First-principles data

alpha-cristobalite-like carbon dioxide (P4_12_12, tetragonal), (100) face, 9.9 Å slab by DFT (PBE) => E_vac − E_VBM 7.70 eV
4H-ZnSe (P63mc), (10-10) surface, 3.5 Å film by r2SCAN meta-GGA => surface energy 0.33 J m-2 [experiment: ZnSe (F-43m): surface energy 0.6 J/m² ((110) face, fracture energy, fracture experiments)]
rock salt lead(II) telluride (Fm-3m, cubic) by DFT (PBEsol) => directionally averaged hole effective mass (harmonic mean) 0.099 m₀, highest phonon frequency at q = 0 for the cell used in the calculation 80.33 cm⁻¹ [experiment: hole mass 0.14 m_e (halite, density-of-states)]
Yb4SeS3 (Pm-3m) by r2SCAN meta-GGA => bulk modulus B 64 GPa